DFT results

Crystal & Case & Method & Remark & ⁷¹Ga quadrupole coupling C_Q (eQV_zz/h) [MHz] & EFG asymmetry parameter η \\
\hline
amorphous InGaZnO4 of low density (5.53 g/cm³) & Ga atom (bonded to 4 O; 2.26 Å from the defect) at interstitial H (charge -1; as a hydroxyl; nearest metals Ga at 2.3 Å, Zn at 2.4 Å, Zn at 2.7 Å, Ga at 2.8 Å and In at 2.9 Å) & r²SCAN & such values missed their lab check; a learned potential made the glass; metals trap two of the electrons, and in HSE06 such forms are almost never as stable as charge +1 & 21.4 & 0.61 \\